Simulation summary

## tungsten phosphide in I4_1md, #109
r2SCAN-L results
E_form: -0.3 eV atom⁻¹

## Cd2ZrO4 in Imma, #74, fixed Mg2ZrO4 cell
LDA results
calculated smallest valence-to-conduction band gap at the same k-point: 2.432 eV

## Ti2LiSb3 in P-4m2, #115
r²SCAN results
bulk resistivity at room temperature: 93 micro-ohm cm

## GaAl4AsSb4 in R3m, #160, biaxial ε∥ = -1.5%, (0001) plane
PBEsol results
strain along the (0001) plane normal: 0.855 %

## MoAu5 in Cmmm, #65
LDA results
remark: not the ground state
density of states within about 0.2 eV of the Fermi energy: 1.058 states/eV per atom
spin polarization near EF: -1.71 %
maximum local spin moment: 0.623 μB

## CaB2O4 in Cccm
HSE06 results
calculated smallest valence-to-conduction band gap at the same k-point: 7.356 eV

## Pb2SnSTe2 in P3m1, -1.6% biaxial strain in the (0001) plane
HSE06 results
V/N: 31 Å^3/atom

## TaRu5 in P-62m
MS0 results
E_form: -0.1 eV atom⁻¹